First-principles data

Formula; System; Functional; Remark; Saturation coverage, until sites run out or further molecules gain over 0.8 eV less than the first [molecules per nm²]
amorphous Al2O3 surface bearing 7.2 OH groups per nm²; inhibitor layer of acetylacetone (enol) (bound by Hacac + OH* → C5H7O2* + H2O), 1.11 nm² cell; optB88-vdW//r2SCAN+rVV10; "r2SCAN+rVV10 missed its lab check on layers' densities and losses; one patch of a glass that a learned potential made; the slab has a lower form"; 3.6